Simulation summary

[LDA] Pca2_1 ZrO2:(Al,Y) with 3.12% Al and 3.12% Y on the cation sublattice and 1.56% charge-compensating V_O on the O sublattice, zero stress, one Zr30AlYO63 special quasirandom structure (SQS) (remark: not checked against measurements): lattice constant a = 5.213 Å, lattice constant b = 5.025 Å, lattice constant c = 5.048 Å
[r2SCAN+rVV10] scandium-doped AlN, hexagonal BN-like polymorph with planarity enforced, 8.33% cation-site doping, ε_xx = ε_yy = -3% referred to the wurtzite phase's (0001) plane, one SQS realization, Al44Sc4N48 (remark: not checked against measurements): lattice constant a = 3.047 Å, lattice constant c = 4.599 Å
[LDA] layered hexagonal AlN alloyed with Mg and Ta (4.17% and 2.08% of the cation sublattice, respectively), flat layers imposed, zero stress, one Al45Mg2TaN48 special quasirandom structure (SQS) (remark: not checked against measurements): lattice constant a = 3.293 Å, lattice constant c = 4.122 Å
[r²SCAN] B2 RuGa: lattice constant a = 2.9985 Å; vs measured: a = 3.01 Å (CsCl type)